Computed values

Q: What does r2SCAN meta-GGA give for Rh2MnGa (space group Fm-3m)?
A: The largest atomic magnetic moment is 3.86 μB, the saturation magnetic polarisation Js is 0.00 T, the modulus of the electron spin polarization P(EF) is 0.0 % and the energy change from FM to the most stable non-FM ordering is -31 meV per magnetic atom.

Q: What does an independent-particle absorption spectrum (r²SCAN, shifted to HSE06's gap) give for Sn3F8 (space group C2/m)?
A: The optical birefringence at 589 nm is 0.048, the index of refraction at 589 nm is 1.70 and the calculated energy of the absorption threshold above the fundamental gap is 0.23 eV.

Q: What does r2SCAN meta-GGA give for TlPaO4 (space group R-3m)?
A: The ΔEf is -2.55 eV per atom.

Q: What does r²SCAN, averaged at 300 K give for LiTiON (space group Pmmn)?
A: The direction-averaged hole mass is 0.39 m_e.

Task: estimate the r2SCAN meta-GGA result for CuTl2Se (space group P4/nmm).
Answer: density ρ 9.14 g/cm³, ΔE vs. competing phases 161 meV/atom, energy of cohesion 2.82 eV per atom and N(EF) 0.31 per eV per atom

Task: estimate the a calculation of effective masses (r²SCAN on HSE06's structure, without spin-orbit coupling) result for Ga4AlSbP4 (space group Cm).
Answer: direction-averaged hole mass 0.31 m_e, electron DOS mass 0.65 m_e, minimum directional electron effective mass 0.19 m_e, electron effective mass in the heaviest direction 1.05 m_e, energy of the next band above the CBM at the same k-point, relative to the CBM 0.30 eV and hole density-of-states effective mass 1.57 m_e

As measured, Ca2Pb (Pnma) has a formation enthalpy of -215.48 kJ/mol (298 K).
Q: What does r²SCAN+rVV10 give for dicalcium plumbide (Ca2Pb) (space group Pnma)?
A: The ΔEf is -0.71 eV per atom.

Task: estimate the r²SCAN with spin-orbit coupling result for K2ZnSn (space group Cmcm).
Answer: E_inv (r2SCAN, negative for inverted bands) 0.75 eV